Calculated properties

According to DFT (PBEsol), SrPtZn4 (P-6m2) has an energy of formation of -0.4 eV per atom.

According to r2SCAN meta-GGA, MnBi₂FeO₆ (R3̄, #148) has an energy of formation of -1.6 eV per atom.

At the SevenNet-0 (machine-learned potential) level, SrBi₂NbO₆ (R3, #146) (remark: doubtful: it relaxed to a cell whose proportions differ from the given one's by over 8%) shows an energy of formation of -2.0 eV per atom.

According to PET-OMAD-S (machine-learned potential), YRh₂Zn₃ (P6/mmm, #191) has an energy of formation of -0.6 eV per atom.

According to PET-OMat-S (machine-learned potential), CoIr₃Ge₂ (P6̄m2, #187) has an energy of formation of 0.0 eV per atom.

At the PET-OMAD-S (machine-learned potential) level, SrCaPd2Sn4Si2 (C2) (remark: doubtful: it relaxed to a cell whose proportions differ from the given one's by over 8%) shows an energy of formation of -0.4 eV per atom.

At the DFT (PBEsol) level, ZrCu₄Al₈ (I4/mmm, #139) shows an energy of formation of -0.3 eV per atom.

According to PET-OMat-S (machine-learned potential), Co₆PtGe₄ (P3m1, #156) has an energy of formation of -0.1 eV per atom.

According to SCAN+rVV10, InB₃PBi₃ (Pmm2, #25) (remark: doubtful: it includes the strain energy of another functional's geometry) has an energy of formation of 0.6 eV per atom.

At the SevenNet-l3i5 (machine-learned potential) level, V₃Al₂C₂N₃ (R3m, #160) shows an energy of formation of -0.8 eV per atom.

At the mBEEF level, Y₄FeNi₃ (I4/mmm, #139) (remark: doubtful: it includes the strain energy of another functional's geometry) shows an energy of formation of -0.2 eV per atom.

According to HSE06 hybrid DFT, CaAgSb (P6̄m2, #187) (remark: doubtful: it includes the strain energy of another functional's geometry) has an energy of formation of -0.7 eV per atom.